Simulation summary

crystal; space group; method; result
LaIrZn2; Cmcm; r2SCAN; "absolute value of eQV_zz/h at the iridium nucleus 653 MHz; highest Ir NQR frequency 343 MHz"
BaAu; Pnma; r2SCAN; "absolute value of eQV_zz/h at the gold nucleus 151 MHz; highest Au NQR frequency 82.7 MHz"